DFT results

Task: estimate the DFT-HSE06 result for the (11-20) surface of CoNiCu2 (space group R3m) (6.2 Å film) (remark: doubtful: it includes the strain energy of another functional's geometry).
Answer: surface energy per unit area 1.50 J/m2

Task: estimate the DFT-HSE06 result for a substitutional Ir impurity at the Rh site in Zr2NbRh (space group P4/mmm) (1 in 8).
Answer: density of states N(E) averaged over approximately EF ± 0.4 eV 0.761 states/eV per atom

Q: What does DFT-PBEsol give for a (001)-oriented film of YCoAl2 (about 14 Å thick, with Ge for the outermost Al)?
A: The density of states N(E) averaged over approximately EF ± 0.2 eV is 0.717 states/eV per atom.

Q: What does DFT-r2SCAN give for the (10-11) surface of BaCa2Mg2Sn2 (space group R-3m) (13.0 Å film)?
A: The density of states N(E) averaged over approximately EF ± 0.2 eV is 0.485 states/eV per atom.